Simulation summary

According to HSE06 hybrid DFT, the N-decorated V_As near the interface between Al₂O₃ and cation-terminated In₀.₅Ga₀.₅As(001) (2.0 Å beneath interface 1 in In₀.₅Ga₀.₅As, upper cation-terminated (001) In₀.₅Ga₀.₅As–Al₂O₃ interface) (remark: one site in one model; includes a wider rearrangement of the stack; not checked against measurements) has a nitrogen binding energy (positive when bound, relative to the free atom) for a charge-conserving reaction at q = 0 of 5.37 eV, a binding energy (BE) relative to gas-phase atomic N (EF − E_VBM = 0 in In₀.₅Ga₀.₅As, positive means bound) of 4.66 eV, a binding energy relative to an isolated N atom with the Fermi level at midgap of In₀.₅Ga₀.₅As (positive = bound) of 4.92 eV and a N binding energy Eb (free-atom reference, positive if bound, EF at the In₀.₅Ga₀.₅As CBM) of 5.18 eV. According to HSE06 hybrid DFT, an As vacancy with added N near the interface of Al2O3 on As-terminated GaAs(001) (0.7 Å into the GaAs from interface 1, the upper As-terminated (001) face of GaAs against Al2O3) (remark: one site in one model; the defect moves or rebonds away from this site; includes a wider rearrangement of the stack; not checked against measurements) has a nitrogen binding energy (positive when bound, relative to the free atom) for a charge-conserving reaction at q = +1 of 6.69 eV, a nitrogen binding energy (positive when bound, relative to the free atom) for a charge-conserving reaction at q = 0 of 6.78 eV and a binding energy (BE) relative to gas-phase atomic N (EF − E_VBM = 0 in GaAs, positive means bound) of 6.78 eV. At the r2SCAN meta-GGA level, O-deficient site (V_O) with added N close to the a-ZrO₂/a-SiO₂ interface (1.2 Å into the a-ZrO₂ from interface 1) (remark: one site in one model; the defect moves or rebonds away from this site; a lower structure may be missing; includes a wider rearrangement of the stack; not checked against measurements) shows a nitrogen binding energy (positive when bound, relative to the free atom) for a charge-conserving reaction at q = +2 of 1.54 eV. According to HISS, O-deficient site (V_O) with added N close to the a-Al₂O₃/a-InGaZn₄O₇ interface (1.0 Å into the a-InGaZn₄O₇ from interface 1) (remark: one site in one model; a lower structure may be missing; a nearby site is lower; a lower state of another sort isn't counted; includes a wider rearrangement of the stack; an unsure charge correction; not checked against measurements) has an energy gain on capture of a free N atom (positive if bound), Fermi level at the a-InGaZn₄O₇ valence band maximum of 6.28 eV.